Q: What does rev-vdW-DF2//r2SCAN+rVV10 give for tetrakis(dimethylamido)hafnium adsorbed on a full inhibitor layer of acetylacetone (enol) (bound by Hacac → C5H7O2* + ½ H2; 2.7 per nm²), less one molecule per cell, on clean W(110) (slab cell with a surface area of 1.48 nm²) (remark: not checked against measurements)?
A: The non-dissociative adsorption energy (negative if bound) is -0.73 eV.